First-principles data

* RbInBiH in R3m, Sb substituting for Bi, 1 in 8: r²SCAN0 calculated maximum gap around the Fermi energy 1.319 eV, calculated E_gap (HOMO-LUMO) 1.319 eV
* sodium strontium cobalt oxide Na₂SrCoO₄ in I-4, (100) face, film thickness 5.7 Å: HISS calculated band gap Eg 3.21 eV
* MgRu2Ge2 in I4/mmm, Ag substituting for Ru, 1 in 10: r2SCAN meta-GGA unit-cell edge length a 4.200 Å, lattice parameter c 9.723 Å, average nearest-neighbor distance at the 4-coordinate dopant site 2.564 Å, ΔV_atom/V_atom 1.231 %
* Cu2SnP2 in P-3m1, (11-20) surface, 5.7 Å film: HSE06 hybrid DFT (remark: doubtful: it includes the strain energy of another functional's geometry) surface energy per unit area 0.79 J m⁻²